First-principles data

At the r2SCAN+rVV10 level, 2-propanol adsorbed on bare Al(111) (adsorbed without dissociation, 0.91/nm²) (remark: some Bader basins are ill defined) shows a q_ads (Bader, net) of -0.11 e. According to DD-PBE0 on HSE06 geometries, the Ga–Li complex (Ga_Si–Li_i) in alpha-quartz silicon dioxide (charge +1, spin 1/2, about C1 symmetry, nucleus: Li with 4 O at 1.93 to 2.00 Å, 1 Si at 2.59 Å and 1 Ga at 2.63 Å, part of the defect, 3.97 Å from the atom with the most spin) (remark: HSE06, which gave the structure, may spread the hole too far) has an isotropic HFCC of ⁷Li of -0.15 MHz, an anisotropic ⁷Li hyperfine constant b (A∥ = a + 2b) of 0.43 MHz, an e²qQ/h for ⁷Li of -0.10 MHz and a net unpaired spin inside the atomic Voronoi polyhedron of 0.000 electrons. At the r2SCAN+rVV10 level, the ligand transfer O* + GeF4 → O-GeF3* + F*, which hands F to a top Hf atom (originally bonded to 6 O) on m-HfO2(-111), clean surface (surface area of 1.31 nm² per cell) (remark: not checked against measurements; a higher saddle may lie on the way; the saddle covers only a later part of the step) shows an activation energy from the adsorbed state of 0.16 eV, a saddle-point energy relative to the separated reactants of -2.73 eV and a maximum energy climb along the reaction path, from any state to a later one of 0.16 eV. According to DFT-HSE06, a Pt interstitial defect (Pt_i) in arsenic(III) selenide (As2Se3) in C2/m, No. 12 (remark: a lower state may be missing; spin-orbit coupling matters here, and is left out; less sure for a partly filled d or f shell; this method missed its lab check) has a (2+/0) defect level above the top of the valence band of 0.46 eV, a (2+/0) defect level below the bottom of the conduction band of 0.56 eV, a (0/2-) defect level above the top of the valence band of 0.66 eV and a (0/2-) defect level below the bottom of the conduction band of 0.36 eV. At the r2SCAN+rVV10 level, an adsorbed Fe monomer at a type-B step (triangular microfacet) on Rh(111) (remark: the slab's magnetism may be an artefact) shows an E(step foot) − E(terrace) of -0.790 eV. At the DFT-HSE06 level, a silicon vacancy near the interface of silicon pseudomorphic to Si0.75Ge0.25(001) (2.1 Å into the Si0.75Ge0.25 from interface 1, site bonded to 4 Si) (remark: one site in one model; shallow levels aren't counted; a nearby site is lower; a lower state of another sort isn't counted) shows an equilibrium trap charge state with the Fermi level at E_v of Si0.75Ge0.25 of 1 e and an equilibrium charge state with E_F at the conduction band edge of Si0.75Ge0.25 of -2 e. According to LDA + Kubo-Greenwood on PBEsol geometries, Ti randomly substituted for Al in IrAl in Pm-3m, No. 221 (11.8 defects per 100 lattice sites, i.e. 24% of the Al sublattice, static lattice, directionally averaged) (remark: spin-orbit coupling, which is left out, would probably raise it; a cell changed shape, which a film might not allow) has a residual electrical resistivity of 64.3 μΩ-cm and a residual resistivity per unit defect concentration of 5.5 μΩ cm per % of sites. According to DFT-r2SCAN, Ni on Nb's site in NbC in Fm-3m has a Bader charge on Ni of 0.52 e, an atomic magnetic moment of nickel of 0 μB, a relaxation volume ΔV_rel of -1.0 Å³ and a minimum Ni-C distance of 1.97 angstrom.